DFT results

Compound & Case & Method & Remark & Valence band maximum below the vacuum level [eV] \\
\hline
TiPtSe$_{2}$Te$_{2}$ & freestanding sheet, uniaxial Δa/a$_{0}$ = +2%, with a the shortest lattice vector & r2SCAN & doubtful & 4.50 \\